First-principles data

| formula | space group | system | functional | remark | result |
|---|---|---|---|---|---|
| anatase-phase TiO₂ in which germanium replaces 4 of the titanium atoms in 8 formula units | - | single SQS, zero stress, space group P2221, ideal anatase axes with a ≤ b, single domain at 0 K and constant strain | DFT (LDA) | the same calculation in r2SCAN+rVV10 missed its lab check | dielectric constant along b between fields of ±1 MV/cm 21.5; ΔPb from 0 to 1 MV/cm (E ∥ b) 1.82 μC/cm²; b-axis energy storage density (ESD) at 1 MV/cm 0.91 J/cm³ |
| diamond cubic Si | - | interstitial Co (Coᵢ), charge +1, spin 1, about Td symmetry, nucleus: Si with 4 Si at 2.35 to 2.39 Å and 1 Co at 2.43 Å, 2.43 Å from the atom with the most spin, mean of 4 alike | PBEsol on HSE06 geometries | - | spin density integrated over the atom's Voronoi cell 0.051 electrons |
| gaseous GaCl(NMe2) | - | name: chloro(dimethylamido)gallium | binary-encounter-Bethe (BEB) theory on Hartree-Fock orbitals with an ωB97M-V threshold | not checked against measurements | total electron-impact ionization cross section at 10 eV 0.217 Å²; total electron-impact ionization cross section at 12 eV 0.688 Å²; total electron-impact ionization cross section at 15 eV 2.05 Å²; total electron-impact ionization cross section at 20 eV 5.05 Å²; total electron-impact ionization cross section at 30 eV 9.28 Å²; total electron-impact ionization cross section at 50 eV 12.8 Å² |
| amorphous MoO₃ surface bearing 4.1 OH groups per square nanometer, a model of the native oxide on Mo metal | - | reaction Ru(tmm)(CO)3 → Ru(tmm)(CO)2* + CO (Ru(tmm)(CO)3 = tricarbonyl(trimethylenemethane)ruthenium) at a full inhibitor layer of 3-hexyne (bound by hexyne + H* → C6H11*; 2.7 per nm²), less one molecule per cell,, supercell area 1.46 nm², p_gas = 10 Pa | transition-state theory on r2SCAN+rVV10 | not checked against measurements; an unconfirmed saddle; one patch of a glass that a learned potential made; with estimated vibrations | activation energy of the reaction from the adsorbed state, from the local Arrhenius slope at 250 °C 1.95 eV; log10 of the pre-exponential factor for the reaction from the adsorbed state in s⁻¹ at 250 °C 13.5; log10 of the rate constant from the adsorbed state in s⁻¹ at 250 °C -5.3; log kb (base 10, backward reaction, s⁻¹) at 250 °C 10.9; log10 of the reaction probability per impingement at T = 250 °C -16.3 |
| amorphous InGaZnO4 (cooled at 270 K/ps) | - | O atom (bonded to 4 Zn; 2.87 Å from the defect) at an O vacancy holding one H (charge -1; as H on metal; the missing O was bonded to 2 In and 2 Zn; nearest metals Zn at 1.9 Å, In at 2.0 Å, In at 2.5 Å, Zn at 2.8 Å and In at 3.5 Å) | LAK on r2SCAN geometries | such values missed their lab check; a learned potential made the glass; metals trap two of the electrons, and in HSE06 such forms are almost never as stable as charge +1; includes a lasting rearrangement of the glass | oxygen-17 quadrupolar coupling C_Q 0.48 MHz |
| amorphous In2O3 | - | O atom (bonded to 3 In; 3.34 Å from the defect) at an O vacancy (charge +2; the missing O was bonded to 3 In; nearest metals In at 2.1 Å, In at 2.5 Å, In at 3.3 Å, In at 3.4 Å and In at 3.5 Å) | DFT-r2SCAN | not checked against measurements; a learned potential made the glass; includes a lasting rearrangement of the glass; without the cell's charged background, about 0.2 eV higher per unit of positive charge; with the core hole its sign may differ | initial-state O 1s core-level shift (CLS) from the mean O binding energy in the defect-free film 0.01 eV; initial-state oxygen 1s core-electron binding energy minus that of the same atom without the defect 0.56 eV |
| unsupported (010) nanosheet comprising 6 cationic layers of orthorhombic Pca21-ZrO₂ | - | ε_biaxial = +1.5%, bare slab, polar axis ∥ [001] | one-shot HSE06 on r2SCAN+rVV10 orbitals and geometries | not checked against measurements; it may have no barrier to the lower form; only metastable; the k-mesh can miss a band edge | electron affinity measured from the bulk EC to the mean of the two surface vacuum levels 3.00 eV |
| CH₃C(CH₃)N adsorbed on the (111) facet of CoSi₂ with Si as the terminating layer | - | - | optB88-vdW//rev-vdW-DF2 | the same calculation in rev-vdW-DF2 missed its lab check | E_form (ref. CH₄(g), NH₃(g), H₂(g)) 1.74 eV |
| HfO₂(-111) (monoclinic, hydroxylated, 2.3 terminal OH nm⁻² + 2.3 bridging OH nm⁻²) | - | Cl atom (bonded to Si, and to Hf of the surface) of intact adsorbed SiMe3Cl, adsorption density 0.76 nm⁻² | r2SCAN ΔSCF on r2SCAN+rVV10 geometries | not checked against measurements; at best metastable, as a reacted form is lower | Cl 2p3/2 core-level shift vs. Si-bonded Cl in gaseous Me3SiCl -0.05 eV; initial-state part of the Cl 2p3/2 shift (relative to Cl bonded to Si in gaseous SiMe3Cl) 1.30 eV; final-state (screening) part of the Cl 2p3/2 shift (relative to Cl bonded to Si in gaseous SiMe3Cl) -1.35 eV |
| Ge–H bond cleavage in Ge(OH)₃-H by H2O in aqueous solution | - | 3 additional explicit water molecules, pure water, direct pathway without an adduct, not the lowest path found | PBE0-D3(BJ)/SMD//B3LYP-D4 | this method missed its lab check; ωB97M-V's barriers for Ge and SiGe are far above those from measured etch rates | activation free energy at 25 °C (largest rise from the reactants or any earlier minimum) 136.1 kJ mol⁻¹ |
| reaction Ru(tmm)(CO)3* → Ru(tmm)(CO)2* + CO* on Ru(10-11) | - | tmm: trimethylenemethane | RPBE//rev-vdW-DF2 | this method puts whole depositions too far uphill | reaction energy E_rxn, non-interacting separate adsorbates -0.72 eV |
| amorphous In-Ga-Zn oxide (In:Ga:Zn = 4:2:3) | - | metal atom (of those within 4 Å) whose 1s level changes most at interstitial H (charge +1) | LAK ΔSCF on r2SCAN geometries | not checked against measurements; a learned potential made the glass; some sites aren't minima in HSE06; some sites include a lasting rearrangement of the glass | 1σ width of the In 3d core-level shift (CLS) distribution for the 9 sites where that species is In 0.32 eV |
| one manganese atom on an unsupported, defect-free monolayer of 1H-MoSe₂ | - | as adsorbed, periodic sheet model with 81 atoms | HSE06+rVV10 on r2SCAN+rVV10 geometries | - | ε_HOMO relative to E_vac on the atom's side -4.25 eV; LUMO energy relative to the vacuum level on the atom's side -3.75 eV |
| the gas-phase dissociative ionization e⁻ + SnMe(CF3) → Sn(CF3) + CH3⁺ + 2 e⁻ | - | - | ωB97M-V//ωB97X-D3(BJ) | not checked against measurements | thermodynamic threshold (T = 0 K) 12.16 eV |
| C diffusion along the Σ11 (113)[1-10] symmetric tilt grain boundary in fcc Rh | - | - | DFT-r2SCAN | this method missed its lab check | ΔE_sub of C relative to the most stable C state there 1.49 eV; energy penalty for interstitial occupancy by C relative to its most stable state there 0.00 eV |
| a-Al₂O₃ (7.2 OH/nm²) | - | reaction C2F3O2* + H2 → CF3COOH + H* at a full inhibitor layer of CF3COOH (bound by CF3COOH + OH* → C2O2F3* + H2O; 3.6 per nm²), supercell area 1.11 nm², p_gas = 10 Pa | transition-state theory on optB88-vdW//r2SCAN+rVV10 | r2SCAN+rVV10 missed its lab check on layers' densities and losses; one patch of a glass that a learned potential made; the slab has a lower form | activation energy of the reaction from the adsorbed state, from the local Arrhenius slope at 250 °C 1.99 eV; log10 of the rate constant from the adsorbed state in s⁻¹ at 250 °C -7.8; log kb (base 10, backward reaction, s⁻¹) at 250 °C 6.8; EA (Arrhenius) for volatile product desorption at 250 °C 0.89 eV; log10 of the desorption rate constant of the gaseous product in s⁻¹ at 250 °C 8.5; log10 of the reaction probability per impingement at T = 250 °C -20.9 |
| dipolar dissociation (DD) channel e⁻ + CHFI → H⁻ + [CFI]⁺ + e⁻ (gas phase) | - | - | ωB97M-V//ωB97X-D3(BJ) | not checked against measurements | thermodynamic threshold (T = 0 K) 11.89 eV |
| Si₂CN₄ | Aea2 | substitutional B impurity at the C site (B_C), μ_B − μ_B(elemental) = -2.75 eV, μ_C − μ_C(elemental) = 0 eV | r2SCAN with HSE06 band edges | the host itself is unstable; the chemical potentials are unsure; not checked against measurements | charge-state -1 formation energy (EF at the VB maximum) 4.84 eV; formation energy (EF = Eg/2) 1.96 eV |
| wz-Al₀.₈₃Sc₀.₁₇N with a cation-site Gd concentration of 2.08% | - | zero pressure, one Al₃₉Sc₈GdN₄₈ SQS | r2SCAN+rVV10 | - | mean Bader charge on Al atoms 2.50 e; mean Bader charge on Gd atoms 1.84 e; mean Bader charge on Sc atoms 1.88 e; mean Bader charge on N atoms -2.38 e |
| Mg–Nb pair (neutral atoms, isolated) | - | lowest-lying state found, rV(r)/(Z_1Z_2) in atomic units | scalar-relativistic r2SCAN | not checked against measurements | screening function at r = 0.5 Å 0.0704; screening function at r = 0.6 Å 0.0469; screening function at r = 0.7 Å 0.0325; screening function at r = 0.8 Å 0.0238; screening function at r = 0.9 Å 0.0181; screening function at r = 1 Å 0.0137 |
| α-W | - | migration of the H interstitial, path: the lowest for long-range travel | DFT-r2SCAN | the same calculation in PBEsol missed its lab check | lowest principal value of the elastic dipole difference, saddle point minus orientation-averaged ground state (positive = expansive) -2.3 eV; ΔP2 (ΔP1 ≤ ΔP2 ≤ ΔP3), principal values of the saddle-point elastic dipole minus the orientation-averaged ground-state dipole, positive = expansive 0.5 eV; largest eigenvalue of ΔPij = Pij(saddle) − ⟨Pij(ground state)⟩ averaged over orientations (positive for lattice expansion) 2.7 eV |
| amorphous gallium zinc oxide with an atomic Ga:Zn ratio of 1:2 | - | Zn atom (bonded to 4 O and 1 H; to 4 O without the defect; 2.23 Å from the defect) at interstitial H (charge -1; as H on metal; nearest metals Ga at 1.5 Å, Zn at 2.2 Å, Zn at 2.3 Å, Zn at 2.9 Å and Zn at 3.4 Å) | DFT-r2SCAN | such values missed their lab check; a learned potential made the glass; usually not the lowest form at this charge | zinc-67 quadrupolar coupling C_Q -27.1 MHz; EFG asymmetry parameter η 0.56 |
| amorphous Hf₀.₅Zr₀.₅O₂ film on amorphous SiO₂ | - | Hf atom (bonded to 7 O at 2.03 to 2.22 Å; 6.1 Å into the amorphous Hf0.5Zr0.5O2 from the interface) in a stack | PBEsol ΔSCF on HSE06 geometries | atoms' shifts narrowly missed their lab check; one small model of the interface; the frozen core made Hf's shifts 21% too large in test molecules | Hf 4f CLS vs. mean BE inside a-Hf₀.₅Zr₀.₅O₂ -0.10 eV; initial-state (IS) term of the Hf 4f core-level shift (CLS) with the mean line inside the amorphous Hf₀.₅Zr₀.₅O₂ taken as zero -0.10 eV; electronic relaxation contribution to the Hf 4f BE shift from the average over interior hafnium atoms of the amorphous Hf₀.₅Zr₀.₅O₂ 0.00 eV |
| rearranged NH₂/NH-terminated amorphous Si₃N₄ after adsorption of 5.2 HF/nm² | - | removal of one surface atom as SiF4(g), 1.16 nm² slab cell | HSE06//r2SCAN+rVV10 | not checked against measurements; a rebuilt layer, which a real surface needn't reach; an upper bound; one patch of a glass that a learned potential made | lowest removal energy found among the sites, with any ligands supplied by the surface 6.56 eV |